According to r2SCAN, BiSrO2Br (Cmcm) has a mh* along a of 1.0 mₑ and a hole mass parallel to the c-axis of 4.5 mₑ.
According to r2SCAN, Ag2SnF7 (C2/c) has a hole effective mass at 14° from the a axis of 1.7 mₑ, an effective hole mass parallel to b of 9.4 mₑ and an effective mass of holes at 14° to the ab-plane normal of 23 mₑ.
According to r2SCAN+rVV10, C15H9NO6 (P-1) has a hole mass 18° off [1−10] of 3.2 mₑ, a hole mass 19° off [110] of 4.0 mₑ and an effective mass of holes at 11° to the ab-plane normal of 31 mₑ.
At the r2SCAN+rVV10 level, ZrH2Cl6 (C2/c) shows a hole effective mass at 3° from the a axis of 1.4 mₑ, an effective hole mass parallel to b of 5.8 mₑ and an effective mass of holes at 3° to the ab-plane normal of 10 mₑ.
At the r2SCAN level, LiSb4F13 (I-4) shows an effective hole mass parallel to the ab plane of 8.5 mₑ and a hole mass parallel to the c-axis of 10 mₑ.
At the r2SCAN level, K2TiSnO4 (Pmmn) shows an effective hole mass parallel to b of 0.98 mₑ, a hole mass parallel to the c-axis of 1.6 mₑ and a mh* along a of 5.5 mₑ.
According to r2SCAN+rVV10, HfAg2Rb2Te4 (C222) has an effective hole mass parallel to b of 0.44 mₑ, a hole mass parallel to the c-axis of 1.1 mₑ and a mh* along a of 1.1 mₑ.
According to r2SCAN, LaCa2NaS4 (P2/m) has a hole mass 11° off [101] of 0.76 mₑ, a hole mass 10° off [10−1] of 2.0 mₑ and an effective hole mass parallel to b of 2.5 mₑ.